We ran optB88-vdW on In2Ga2S3Se [R3m, #160] ((0001) in-plane biaxial strain of +2%, no out-of-plane cell relaxation) and found that its E_strained − E_unstrained is 6.242 meV/atom and its mean in-plane stress σ∥ (positive = tensile) is 1.853 GPa.